Simulation summary

Calculations on the (10-14) face of rhombohedral LaScB₂O₆ [R-3] with r²SCAN (remark: perhaps lowered by a distortion) yield a specific surface energy of 0.77 J/m².
With r2SCAN+U+rVV10, we obtain for the (210) face of tetragonal NbZrMnK₅O₅F₆ [P-42₁m] a specific surface energy of 0.82 J/m².
With r2SCAN+rVV10, we obtain for the (100) face of monoclinic P₄O₆Se [P2₁/c] a specific surface energy of 0.15 J/m².
Calculations on the (010) face of monoclinic Cd₂MgPI₃ [Pm] with r2SCAN+rVV10 yield a specific surface energy of 0.39 J/m².